- RbAu2PSe4 in I222: DFT-HSE06 cell parameter a 6.437 Å, lattice parameter b 8.527 Å, c-axis length 9.014 Å, mass density 5.546 g/cm3, average nearest-neighbor distance 2.464 Å
- SrRh2Zn in R-3m: DFT-r2SCAN cell parameter a 4.404 Å, c-axis length 15.84 Å, mass density 6.719 g/cm3, average nearest-neighbor distance 2.626 Å
- rutile GeO2: DFT-r2SCAN cell parameter a 4.411 Å, c-axis length 2.870 Å, mass density 6.223 g/cm3, average nearest-neighbor distance 1.877 Å [measured: a = 4.395, c = 2.852 Å (argutite (tetragonal)), density 6.239 g/cm³ (α, tetragonal, 293 K)]
- CeCuAl3 in Fmm2: DFT-PBEsol cell parameter a 5.942 Å, lattice parameter b 5.944 Å, c-axis length 10.40 Å, mass density 5.145 g/cm3, average nearest-neighbor distance 2.527 Å, average bond length from Ce to its 16 closest atoms 3.272 Å
- Nb6Cu3Ag in Amm2, -2.25% biaxial strain in the (010) plane: DFT-r2SCAN cell parameter a 4.584 Å, lattice parameter b 4.780 Å, c-axis length 14.38 Å, mass density 9.021 g/cm3, average nearest-neighbor distance 2.674 Å, minimum distance from Ag to its nearest neighbors 2.605 Å
- zinc-blende BeO, at 8 GPa: DFT-r2SCAN cell parameter a 3.759 Å, mass density 3.129 g/cm3, average nearest-neighbor distance 1.628 Å, minimum distance from Be to its nearest neighbors 1.628 Å, longest Be bond length in the first coordination shell 1.628 Å, dilatation ΔV/V -3.338 % [measured: BeO (P63mc) at ambient pressure: density 3 g/cm³ (fiber)]
- Hf4S2Se5Te in P3m1: r²SCAN+D3(BJ) cell parameter a 3.743 Å, c-axis length 24.86 Å, mass density 7.160 g/cm3, average nearest-neighbor distance 2.643 Å
- GeSi3 in R-3, +0.5% biaxial strain in the (0001) plane: DFT-r2SCAN cell parameter a 9.556 Å, c-axis length 5.797 Å, mass density 3.410 g/cm3, average nearest-neighbor distance 2.348 Å, minimum distance from Si to its nearest neighbors 2.320 Å, longest Si bond length in the first coordination shell 2.456 Å